The reaction O-H* + Hf(MeCp)2Me(OMe) → O-Hf(MeCp)2(OMe)* + CH4 (first ligand exchange) on hydroxylated monoclinic HfO2(-111), with 2.3 terminal OH and 2.3 bridging OH per nm² (1.31 nm² cell) was studied in transition-state theory on r2SCAN+rVV10 (remark: this method missed its lab check on barriers; a higher saddle may lie on the way; other bonds change too), where its lg(k/s⁻¹), adsorbed state → TS, at 100 °C equals 5.2, its lg(k/s⁻¹), adsorbed state → TS, at 200 °C equals 6.9, its lg(k/s⁻¹), adsorbed state → TS, at 300 °C equals 8.0 and its lg(k/s⁻¹), adsorbed state → TS, at 400 °C equals 8.8.
The reaction H* + H* → H2(g) (recombinative desorption) at two neighbouring top atoms (Ga-H and Ga-H) on H-covered GaN(0001), with one Si atom in the nearest like top site that isn't bonded to the site (three out of four top-layer atoms carry H, 1.05 nm² simulation cell) was studied in transition-state theory on r2SCAN+rVV10 (remark: this method missed its lab check on barriers; the products lie above the transition state), where its log10(k/s⁻¹) at 700 °C equals 2.7, its log10(k/s⁻¹) at 900 °C equals 4.6 and its log10(k/s⁻¹) at 1100 °C equals 5.9.
Within transition-state theory on r2SCAN+rVV10, the reaction Ti(NMe2)3* → Ti(NMe2)2* + NMe2* (further dissociation; following Ti(NMe2)4 → Ti(NMe2)3* + NMe2*; the grafted Ti is bonded to three Ir of the surface) on uncovered Ir(111) surface (surface supercell of 1.02 nm²) (remark: not checked against measurements) is found to have a log10(k/s⁻¹) at 100 °C of -1.1, a log10(k/s⁻¹) at 200 °C of 1.9, a log10(k/s⁻¹) at 300 °C of 3.8 and a log10(k/s⁻¹) at 400 °C of 5.2.
Within transition-state theory on ωB97M-V//r2SCAN+rVV10, the reaction N-H* + GaEt3 → N-GaEt2* + C2H6 (first ligand exchange) on β-Si3N4 (0001) surface with NH2 and NH densities of 6.0 and 6.0 nm⁻², respectively (surface supercell of 1.50 nm²) (remark: r2SCAN+rVV10 missed its lab check on barriers) is found to have a lg(k/s⁻¹), adsorbed state → TS, at 100 °C of -7.1, a lg(k/s⁻¹), adsorbed state → TS, at 200 °C of -2.9, a lg(k/s⁻¹), adsorbed state → TS, at 300 °C of -0.2 and a lg(k/s⁻¹), adsorbed state → TS, at 400 °C of 1.7.
The reaction F* + H* → HF(g) (recombinative desorption) at the two atoms of one dimer (Si-F and Ge-H) on otherwise H-terminated Si(001)-(2×1) (simulation cell of area 2.36 nm²) was studied in transition-state theory on RPBE//r2SCAN+rVV10 (remark: r2SCAN+rVV10 missed its lab check on barriers; the products lie above the transition state), where its log10 of the barrier-crossing rate constant (k in s⁻¹) at 400 °C equals -4.1, its log10 of the barrier-crossing rate constant (k in s⁻¹) at 600 °C equals -0.1, its log10 of the barrier-crossing rate constant (k in s⁻¹) at 800 °C equals 2.4 and its log10 of the barrier-crossing rate constant (k in s⁻¹) at 1000 °C equals 4.1.
Within transition-state theory on rev-vdW-DF2//r2SCAN+rVV10, the reaction O-H* + AlMe2Cl → O-AlMeCl* + CH4 (first ligand exchange) on hydroxylated m-ZrO2(-111) (4.5 bridging OH nm⁻²) (surface supercell of 1.33 nm²) (remark: r2SCAN+rVV10 missed its lab check on barriers; a lower path may exist) is found to have a lg(k/s⁻¹), adsorbed state → TS, at 100 °C of 6.5, a lg(k/s⁻¹), adsorbed state → TS, at 200 °C of 7.9, a lg(k/s⁻¹), adsorbed state → TS, at 300 °C of 8.9 and a lg(k/s⁻¹), adsorbed state → TS, at 400 °C of 9.5.
The reaction O-H* + O-GaMe2* → (O)2GaMe* + CH4 (later ligand exchange; following O-H* + GaMe3 → O-GaMe2* + CH4; the grafted Ga is bonded to one O and one OH of the surface) on hydroxylated bixbyite In2O3(111) with 3.4 bridging OH/nm² (surface supercell of 1.78 nm²) was studied in transition-state theory on r2SCAN+rVV10 (remark: this method missed its lab check on barriers; a lower path may exist; may be largely strain), where its log10(k/s⁻¹) at 100 °C equals -6.0, its log10(k/s⁻¹) at 200 °C equals -2.0, its log10(k/s⁻¹) at 300 °C equals 0.6 and its log10(k/s⁻¹) at 400 °C equals 2.4.
The reaction NH2* → NH* + H* (decomposition of an adsorbed fragment; the group's H moves to a surface N atom that is three or more bonds from its site, and its N atom bonds to a surface Ga atom that is two bonds from its site) at two bonded surface atoms (Ga-NH2 and N-H) on otherwise clean GaN(10-10) surface (surface supercell of 1.32 nm²) was studied in transition-state theory on r2SCAN+rVV10 (remark: this method missed its lab check on barriers), where its log10(k/s⁻¹) from an intermediate at 700 °C equals 5.6, its log10(k/s⁻¹) from an intermediate at 900 °C equals 6.9 and its log10(k/s⁻¹) from an intermediate at 1100 °C equals 7.7.
Within transition-state theory on r2SCAN+rVV10, the etch step *TiBr + *Br → TiBr2(g) (the Ti is an adatom, and takes Br from the terrace) on Ti(0001) whose terrace holds 3.4 Br atoms per nm² (cell area 1.19 nm²) (remark: not checked against measurements; a higher saddle may lie on the way; r2SCAN+rVV10's magnetism here may be an artefact; the products lie above the transition state) is found to have a log10(k/s⁻¹) for barrier crossing at 25 °C of 10.9, a log10(k/s⁻¹) for barrier crossing at 250 °C of 11.7 and a log10(k/s⁻¹) for barrier crossing at 600 °C of 12.0.
Within transition-state theory on HSE06-D3(BJ)//r2SCAN+rVV10, the reaction H* + H* → H2(g) (recombinative desorption) at the two atoms of one dimer (Si-H and Si-H) on hydrogen-terminated Si(001)-2×1 surface with one antimony atom on the nearest equivalent top-layer site that is not bonded to the reacting site (Sb without H, 2.36 nm² supercell) (remark: r2SCAN+rVV10 missed its lab check on barriers) is found to have a log10(k/s⁻¹) at 400 °C of -5.9, a log10(k/s⁻¹) at 600 °C of -1.4, a log10(k/s⁻¹) at 800 °C of 1.3 and a log10(k/s⁻¹) at 1000 °C of 3.3.
The reaction O-SiH2(NEt2)* → O-SiH2(NHEt)* + CH2=CH2 (alkene elimination; following O-H* + SiH2(NEt2)2 → O-SiH2(NEt2)* + HNEt2; the grafted Si is bonded to one O of the surface) on amorphous SiO2 with 4.1 OH groups per square nanometer (surface supercell of 1.45 nm²) was studied in transition-state theory on ωB97M-V//r2SCAN+rVV10 with a CCSD(T) cluster correction (remark: not checked against measurements; one patch of a glass that a learned potential made), where its log10(k/s⁻¹) at 100 °C equals -16.3, its log10(k/s⁻¹) at 200 °C equals -10.1, its log10(k/s⁻¹) at 300 °C equals -6.0 and its log10(k/s⁻¹) at 400 °C equals -3.1.
Within transition-state theory on RPBE//r2SCAN+rVV10, the reaction H* + H* → H2(g) (recombinative desorption) at the two atoms of one dimer (Si-H and C-H) on (2×1) phase of H-covered Si(001) (surface supercell of 2.36 nm²) (remark: r2SCAN+rVV10 missed its lab check on barriers) is found to have a log10(k/s⁻¹) at 400 °C of -7.6, a log10(k/s⁻¹) at 600 °C of -2.8, a log10(k/s⁻¹) at 800 °C of 0.3 and a log10(k/s⁻¹) at 1000 °C of 2.4.
Within transition-state theory on HSE06-D3(BJ)//r2SCAN+rVV10, the reaction Si3H8(g) → Si2H5* + SiH3* (dissociative adsorption) at two neighbouring rebonded atoms at a step's foot (bare Si and bare Si) on otherwise hydrogen-terminated Si(001) 2x1 surface with rebonded SB-type steps (surface supercell of 4.73 nm²) (remark: r2SCAN+rVV10 missed its lab check on barriers; a barrierless path may exist) is found to have a lg(k/s⁻¹), adsorbed state → TS, at 1000 °C of 11.4.
Within transition-state theory on rev-vdW-DF2//r2SCAN+rVV10, the etch step *MoO + *O → MoO2(g) (the Mo is an adatom, and takes O from the terrace) on Mo(110) with 8.0 O per nm² on its terrace (1.12 nm² cell) (remark: not checked against measurements; the products lie above the transition state) is found to have a log10 of the rate constant for crossing the barrier from the initial state, in s⁻¹, at 25 °C of 4.4, a log10 of the rate constant for crossing the barrier from the initial state, in s⁻¹, at 250 °C of 8.2 and a log10 of the rate constant for crossing the barrier from the initial state, in s⁻¹, at 600 °C of 10.3.
The reaction SiH3* → SiH2* + H* (decomposition of an adsorbed fragment; the group's H moves to a surface Si atom that is three or more bonds from its site, and its Si atom bonds to a surface Si atom that is two bonds from its site) at the two atoms of one dimer (Si-SiH3 and Si-H) on otherwise bare Si(001)-(2×1) with one P atom immediately beneath the site (surface supercell of 2.36 nm²) was studied in transition-state theory on r2SCAN+rVV10 (remark: this method missed its lab check on barriers; a bare dimer is flat rather than buckled in some state; a lower path may exist; its electronic state is in doubt), where its log10(k/s⁻¹) at 400 °C equals 6.8, its log10(k/s⁻¹) at 600 °C equals 8.2, its log10(k/s⁻¹) at 800 °C equals 9.0 and its log10(k/s⁻¹) at 1000 °C equals 9.6.
The etch step *RuO3 + *Cl → RuO3Cl(g) (the Ru is an adatom, and takes Cl from the terrace) on Ru(0001) whose terrace holds 6.0 Cl atoms per nm² (cell area 1.01 nm²) was studied in transition-state theory on rev-vdW-DF2//r2SCAN+rVV10 (remark: not checked against measurements; a higher saddle may lie on the way; the products lie above the transition state; the saddle may be that of another motion), where its log10(k/s⁻¹) for barrier crossing at 25 °C equals -1.3, its log10(k/s⁻¹) for barrier crossing at 250 °C equals 4.9 and its log10(k/s⁻¹) for barrier crossing at 600 °C equals 8.2.
The reaction Mg(C5H5)2(g) + H* → MgC5H5* + C5H6(g) (exchange with a surface group; the molecule's C atom bonds to the surface group's H atom, and the rest of the molecule stays on the surface) at a surface N adatom on H-covered Al0.25Ga0.75N(0001) surface with (2×2) periodicity and N adatoms (surface supercell of 1.04 nm²) was studied in transition-state theory on HSE06-D3(BJ)//r2SCAN+rVV10 (remark: not checked against measurements; a higher saddle may lie on the way; one random arrangement of the alloy; the products lie above the transition state; the saddle covers only a later part of the step), where its log10(k/s⁻¹) from the start of the reaction path at 700 °C equals 5.7, its log10(k/s⁻¹) from the start of the reaction path at 900 °C equals 7.0 and its log10(k/s⁻¹) from the start of the reaction path at 1100 °C equals 7.8.
Within transition-state theory on r2SCAN+rVV10, the etch step (*Ge)2(*GeH)Ge(OH) + HCl(g) → (*Ge)2(*GeH)GeCl + H2O(g) (HCl replacing OH) on Ge(100)-(2×1), with one OH and one H on each dimer, and every OH on the same side of the row (at the Ge that starts bonded to O at 1.80, Ge at 2.44, Ge at 2.45 and Ge at 2.52 Å, whose 1.80 Å bond breaks, 1.28 nm² cell) (remark: this method missed its lab check on barriers; a higher saddle may lie on the way; the saddle covers only a later part of the step) is found to have a log10 of the barrier-crossing rate constant in s⁻¹ from the path's initial state at 25 °C of 10.4, a log10 of the barrier-crossing rate constant in s⁻¹ from the path's initial state at 250 °C of 11.4 and a log10 of the barrier-crossing rate constant in s⁻¹ from the path's initial state at 600 °C of 12.0.
The reaction Ga(CH3)2* → GaCH3* + CH3* (decomposition of an adsorbed fragment; the group's CH3 moves to a surface Ga atom that is bonded to its site, and its Ga atom bonds to a surface As atom that is two bonds from its site) at two bonded surface atoms (Ga-CH3 and As-Ga(CH3)2) on otherwise clean GaAs(110) surface (surface supercell of 1.35 nm²) was studied in transition-state theory on ωB97M-V//r2SCAN+rVV10 (remark: r2SCAN+rVV10 missed its lab check on barriers; a lower path may exist), where its log10(k/s⁻¹) at 400 °C equals 6.4, its log10(k/s⁻¹) at 550 °C equals 7.6 and its log10(k/s⁻¹) at 700 °C equals 8.4.
The etch step *AlF2 + *F → AlF3(g) (the Al is an adatom, and takes F from the terrace) on RuAl(110) with 4.0 fluorine atoms per square nanometre on the terrace (cell area 1.00 nm²) was studied in transition-state theory on rev-vdW-DF2//r2SCAN+rVV10 (remark: not checked against measurements; its electronic state is in doubt; r2SCAN+rVV10's magnetism here may be an artefact; the products lie above the transition state), where its log10(k/s⁻¹) for barrier crossing at 25 °C equals 7.6, its log10(k/s⁻¹) for barrier crossing at 250 °C equals 9.9 and its log10(k/s⁻¹) for barrier crossing at 600 °C equals 11.2.
Within transition-state theory on HSE06-D3(BJ)//r2SCAN+rVV10, the reaction SiH4(g) → SiH3* + H* (dissociative adsorption) at the two atoms of one dimer (bare Si and bare Si) on clean Si(001)-(2×1) with one subsurface As atom just below the reaction site (surface supercell of 2.36 nm²) (remark: r2SCAN+rVV10 missed its lab check on barriers; its electronic state is in doubt) is found to have a lg(k/s⁻¹), adsorbed state → TS, at 800 °C of 10.4 and a lg(k/s⁻¹), adsorbed state → TS, at 1000 °C of 10.7.
Within transition-state theory on rev-vdW-DF2//r2SCAN+rVV10, the reaction Mg (adatom) + Ga (top layer) → Mg (top layer) + Ga (adatom) (an adatom's exchange into the top layer) on adsorbate-free GaN(10-10) (surface supercell of 1.32 nm²) (remark: not checked against measurements) is found to have a log10(k/s⁻¹) at 700 °C of 9.2, a log10(k/s⁻¹) at 900 °C of 9.8 and a log10(k/s⁻¹) at 1100 °C of 10.3.
The ligand transfer F* + AlCl(CH3)2 → Cl* + AlF(CH3)2, which hands Cl to a top Hf atom (originally bonded to 6 F) on HfF4(100) (1.52 nm² cell) was studied in transition-state theory on r2SCAN+rVV10 (remark: this method missed its lab check on barriers; a higher saddle may lie on the way; a lower path may exist; the products lie above the transition state), where its log10 of the rate coefficient in s⁻¹ for crossing the activation barrier from the adsorbed state, 150 °C equals 9.0, its log10 of the rate coefficient in s⁻¹ for crossing the activation barrier from the adsorbed state, 250 °C equals 9.7 and its log10 of the rate coefficient in s⁻¹ for crossing the activation barrier from the adsorbed state, 350 °C equals 10.2.
The etch step *Re + *F → ReF(g) (the Re is an adatom, and takes F from the terrace) on Re(0001) whose terrace holds 1.0 F atoms per nm² (cell area 1.05 nm²) was studied in transition-state theory on rev-vdW-DF2//r2SCAN+rVV10 (remark: not checked against measurements; a higher saddle may lie on the way; the products lie above the transition state), where its log10(k/s⁻¹) for barrier crossing at 25 °C equals 7.6, its log10(k/s⁻¹) for barrier crossing at 250 °C equals 9.8 and its log10(k/s⁻¹) for barrier crossing at 600 °C equals 11.0.